r2SCAN+rVV10 predicts that a neutral Mo vacancy (site 1 of 2) in NbWMo2C2 [P21] (24-atom cell, from the pure elements) has a formation energy of 3.19 eV.
MACE-MPA-0 (machine-learned potential) predicts that the (11-20) surface plane of Ni<sub>4</sub>PdCo<sub>2</sub> [R-3m] (3.8 Å film) has a surface energy of 2.11 J/m2.
HSE06 hybrid DFT gives the (10-10) surface of HfRhGe [P-62m] (22.7 Å film) a density of states within about 0.2 eV of the Fermi level of 0.424 states/eV per atom.
DFT (PBEsol) predicts that the (100) surface plane of Pd<sub>2</sub>Ca<sub>2</sub>Sr [P4/mbm] (7.9 Å film) has a work function of 2.46 eV.